HSEsol predicts that As on Ge's site next to a vacancy of Ge in rutile GeO2 in P42/mnm (in its lowest form at each charge) (remark: not checked against measurements) has a relaxation volume (charge -3, Fermi level at the valence band top) of 5.7 Å³, a relaxation volume (charge -3, Fermi level at the conduction band bottom) of -19.3 Å³, a slope of the formation energy with tensile biaxial strain in the (001) plane (charge -3, Fermi level at the valence band top) of -193 meV/% and a slope of the formation energy with tensile strain under uniaxial stress along [100] (charge -3, Fermi level at the valence band top) of -50 meV/%.